{"formula": "Ir(CH2CHCH2)(CO)3* dissociation to Ir(CH2CHCH)(CO)3* + H* on H/Ir(211) with an initial coverage of 5.5 H atoms/nm²", "case": "surface cell area 1.82 nm²", "xc": "r²SCAN+rVV10//rev-vdW-DF2", "remark": "the same calculation in rev-vdW-DF2 missed its lab check on clean surfaces' barriers; it binds differently on the clean surface", "TS energy shift, covered minus clean surface, gas-referenced [eV]": 0.70}
{"formula": "reaction Ru(CH3)Cp(CO)2* → Ru(CH3)(CO)2* + (Cp)* on Ru(0001) precovered with 1.9 (Cp) per nm²", "case": "surface cell area 1.59 nm²", "xc": "r²SCAN+rVV10//rev-vdW-DF2", "remark": "the same calculation in rev-vdW-DF2 missed its lab check on clean surfaces' barriers; only an estimate, as no saddle converged; the clean surface's value is doubtful; it binds differently on the clean surface", "TS energy shift, covered minus clean surface, gas-referenced [eV]": -0.33}
{"formula": "reaction Rh(C2H4)2(acac)* → Rh(CH3C(O)CHC(CH2)O)(C2H4)2* + H* on Rh(111) precovered with 15.9 Si per nm²", "case": "1.57 nm² cell, acac: acetylacetonate", "xc": "rev-vdW-DF2", "remark": "this method missed its lab check on clean surfaces' barriers; it binds differently on the clean surface; the clean surface's cell may differ in width", "TS energy shift, covered minus clean surface, gas-referenced [eV]": 2.80}